First-principles data

Ruddlesden-Popper barium orthostannate (space group #139) (-1% strain applied along the [001] axis) was studied in GW (G0W0@HSE06), where its calculated lowest direct bandgap equals 5.541 eV.
rhombohedral AlGa3O8Zn2 (space group #166) was studied in hybrid DFT (HSE06), where its calculated lowest direct bandgap equals 4.881 eV.
monoclinic Ca4Se5Sr2Te (space group #5) was studied in hybrid DFT (HSE06), where its calculated lowest direct bandgap equals 3.393 eV.
Within hybrid DFT (HSE06), Ge3Si (space group P-4m2) (+3% uniaxial strain along [001]) is found to have a calculated lowest direct bandgap of 1.328 eV.